First-principles data

InGa6N4As3 (R3m), -0.5% biaxial strain in the (0001) plane by DFT (r2SCAN) => unit cell dimension a 3.564 Å, cell parameter along the c axis 62.60 Å, mass per unit volume 5.888 g/cc, average nearest-neighbor distance 2.067 Å, shortest bond length from As to its first coordination sphere 2.325 Å, longest As–neighbour distance in the first coordination sphere 2.624 Å
TaWMo4CuIr (Pmm2), +1% biaxial strain in the (010) plane by DFT (r2SCAN) (remark: doubtful: the average over energy may be far from the value at the Fermi level itself, and can even change the other way) => DOS within ~0.2 eV of EF 1.091 states/eV per atom